{"formula": "CuAu-ordered InCuS2", "case": "+1.6% biaxial strain in the (001) plane", "xc": "DFT-HSE06", "(001) out-of-plane strain [%]": -1.985}
{"formula": "BiIn2Ni2Co2Sb", "sg": "Pm", "xc": "PBEsol+DMFT", "max. long-lived d moment (PM state) [μ_B]": 0.236, "largest instantaneous d-electron local moment [μ_B]": 1.410, "QP mass enhancement": 1.409}
{"formula": "SbAlCl6", "sg": "C2/m", "case": "-0.5% biaxial strain in the (010) plane", "xc": "HSE06+D3", "volume per atom [Å³/atom]": 32.0}
{"formula": "Hg2ZnS2Se", "sg": "C2", "xc": "r²SCAN+rVV10", "remark": "doubtful", "electron band mass [mₑ]": 0.49}
{"formula": "Sn4Si7C", "sg": "Pm", "case": "-2% biaxial strain in the (010) plane", "xc": "DFT-r2SCAN", "longest C–X distance (X = first-shell neighbor) [Å]": 1.891, "(010) out-of-plane strain [%]": 1.525}
{"formula": "PbBi2O5", "sg": "Cmc2_1", "xc": "DFT-PBEsol", "electron band mass [mₑ]": 0.56}
{"formula": "SrO", "sg": "P63/mmc", "xc": "WC", "hole conductivity effective mass (directional harmonic mean) [mₑ]": 0.770, "median optical transition energy [eV]": 8.074}
{"formula": "ZnRuY2C", "sg": "P4/mmm", "case": "+2% biaxial strain in the (100) plane", "xc": "PET-OMat-S (machine-learned potential)", "volume per atom [Å³/atom]": 19.7}
{"formula": "Be2GeSiAs4", "sg": "I-4", "xc": "TASK", "hole conductivity effective mass (directional harmonic mean) [mₑ]": 0.219}
{"formula": "Nb2CoIrPt8", "sg": "P-4m2", "xc": "SevenNet-l3i5 (machine-learned potential)", "wavenumber of the lowest-lying optical phonon at the Brillouin zone centre (negative if imaginary) [cm^-1]": -87.02}
{"formula": "Al8P5Sb3", "sg": "Amm2", "xc": "PET-OMat-S (machine-learned potential)", "G_Hill [GPa]": 36.40, "isotropic Young's modulus in the Voigt–Reuss–Hill (VRH) scheme [GPa]": 92.30, "Poisson's ratio νH in the Hill approximation": 0.268, "empirically estimated Vickers hardness [GPa]": 5.496, "vL (polycrystal) [km/s]": 6.005, "transverse elastic wave velocity in the polycrystal [km/s]": 3.381}
{"formula": "ZnSc2CSn", "sg": "P4/mmm", "xc": "BEEF-vdW", "elastic constant C33 [GPa]": 162.8, "elastic constant C44 [GPa]": 72.85, "Poisson's ratio νH in the Hill approximation": 0.211, "vL (polycrystal) [km/s]": 5.878, "transverse elastic wave velocity in the polycrystal [km/s]": 3.555, "Debye temperature from elastic constants [K]": 450.4}